Computed values

Within r2SCAN meta-GGA, orthorhombic WCrCoIr [Pmmm] is found to have an average interband ε₂ between 800 and 2500 nm of 38.